Calculated properties

Ag3Pt4Zn in I4/mmm by GGA-PBEsol -> formation energy -0.09 eV/atom